First-principles data

DFT (r2SCAN) run on MnRh4Ga5 [P4/mmm] finished: Im ε_inter at ħω = 0.5 eV = 47, Im ε_inter at ħω = 0.75 eV = 44, Im ε_inter at ħω = 1 eV = 35, Im ε_inter at ħω = 1.25 eV = 26, Im ε_inter at ħω = 1.5 eV = 21, Im ε_inter at ħω = 2 eV = 15
DFT (r2SCAN) run on Mg2AgZnGa [P21/m] finished: Im ε_inter at ħω = 0.5 eV = 71, Im ε_inter at ħω = 0.75 eV = 74, Im ε_inter at ħω = 1 eV = 60, Im ε_inter at ħω = 1.25 eV = 45, Im ε_inter at ħω = 1.5 eV = 38, Im ε_inter at ħω = 2 eV = 27
DFT (r2SCAN) run on Ni2SbTe [P-6m2] finished: Im ε_inter at ħω = 3 eV = 11, Im ε_inter at ħω = 5 eV = 8.0
DFT (r2SCAN) run on Ti6IrPd [I4/mmm] finished: Im ε_inter at ħω = 3 eV = 18, Im ε_inter at ħω = 5 eV = 9.7
DFT (r2SCAN) run on LaIrGe3 [I4mm] finished: Im ε_inter at ħω = 0.5 eV = 22, Im ε_inter at ħω = 0.75 eV = 25, Im ε_inter at ħω = 1 eV = 26, Im ε_inter at ħω = 1.25 eV = 20, Im ε_inter at ħω = 1.5 eV = 28, Im ε_inter at ħω = 2 eV = 23
DFT (r2SCAN) run on BaSrCuGeSi2 [Fmmm] finished: Im ε_inter at ħω = 0.5 eV = 14, Im ε_inter at ħω = 0.75 eV = 15, Im ε_inter at ħω = 1 eV = 13, Im ε_inter at ħω = 1.25 eV = 11, Im ε_inter at ħω = 1.5 eV = 11, Im ε_inter at ħω = 2 eV = 13
DFT (r2SCAN) run on Sr3Ga2Ge3 [Cmcm] finished: Im ε_inter at ħω = 0.5 eV = 30, Im ε_inter at ħω = 0.75 eV = 21, Im ε_inter at ħω = 1 eV = 17, Im ε_inter at ħω = 1.25 eV = 16, Im ε_inter at ħω = 1.5 eV = 16, Im ε_inter at ħω = 2 eV = 17
DFT (r2SCAN) run on LaYCuZn [F-43m] finished: Im ε_inter at ħω = 0.5 eV = 88, Im ε_inter at ħω = 0.75 eV = 43, Im ε_inter at ħω = 1 eV = 28, Im ε_inter at ħω = 1.25 eV = 21, Im ε_inter at ħω = 1.5 eV = 19, Im ε_inter at ħω = 2 eV = 12
DFT (r2SCAN) run on Sr4Cu [Pm-3m] finished: Im ε_inter at ħω = 3 eV = 2.8, Im ε_inter at ħω = 5 eV = 1.8
DFT (r2SCAN) run on Nb5Te [Cmmm] finished: Im ε_inter at ħω = 3 eV = 20, Im ε_inter at ħω = 5 eV = 13
DFT (r2SCAN) run on Zr8C4O3 [C2/m] finished: Im ε_inter at ħω = 3 eV = 7.6, Im ε_inter at ħω = 5 eV = 7.5
DFT (r2SCAN) run on Sr2RhCu3Sb4 [P-4m2] finished: Im ε_inter at ħω = 3 eV = 9.5, Im ε_inter at ħω = 5 eV = 8.1
DFT (r2SCAN) run on Ca4Cu2Ga3 [C2/m] finished: Im ε_inter at ħω = 0.5 eV = 87, Im ε_inter at ħω = 0.75 eV = 44, Im ε_inter at ħω = 1 eV = 28, Im ε_inter at ħω = 1.25 eV = 25, Im ε_inter at ħω = 1.5 eV = 21, Im ε_inter at ħω = 2 eV = 12
DFT (r2SCAN) run on Ta2Nb2Rh [I4/mmm] finished: Im ε_inter at ħω = 3 eV = 15, Im ε_inter at ħω = 5 eV = 14
r2SCAN+rVV10 run on Ni2PdTe6 [P-31m] finished: Im ε_inter at ħω = 0.5 eV = 81, Im ε_inter at ħω = 0.75 eV = 60, Im ε_inter at ħω = 1 eV = 45, Im ε_inter at ħω = 1.25 eV = 40, Im ε_inter at ħω = 1.5 eV = 35, Im ε_inter at ħω = 2 eV = 21
DFT (r2SCAN) run on Ti2Pd4Zn3 [C2/m] finished: Im ε_inter at ħω = 3 eV = 19, Im ε_inter at ħω = 5 eV = 7.7